DFT results

Formula; Space group; Case; Method; On-site force constant (stiffest axis, with all other atoms held) [eV/Å²]; On-site force constant (middle axis, with all other atoms held) [eV/Å²]; On-site force constant (softest axis, with all other atoms held) [eV/Å²]
4H-silicon carbide; P63mc; (C(Si) + F(C)) complex, 4H polytype, charge -1, Cs symmetry, atom: the defect's C, with 3 C as neighbours; r²SCAN; 24.8; 23.0; 10.6